Calculations on the Ge$_{\mathrm{Al}}$–O$_{\mathrm{N}}$ pair in wurtzite aluminum nitride (charge 0, atom: Al with 1 O at 1.81 Å and 3 N at 1.89 to 1.90 Å, 1.8 Å from the defect) with r2SCAN ΔSCF (remark: such values missed their lab check, which had only other elements) yield an E$_B$(Al 2p) − E$_B$(Al 2p, perfect crystal) of 0.31 eV, an initial-state Al 2p binding-energy shift with respect to the pristine crystal of 0.29 eV and a final-state term of the Al 2p CLS (referenced to the defect-free bulk) of 0.02 eV. With HSE06 ΔSCF on r2SCAN geometries, we obtain for Pt$_{\mathrm{Al}}$ in corundum (alumina) (charge +1, atom: Al with 6 O at 1.82 to 2.06 Å, 2.7 Å from the defect) (remark: such values missed their lab check, which had only other elements) an E$_B$(Al 2p) − E$_B$(Al 2p, perfect crystal) of 0.80 eV.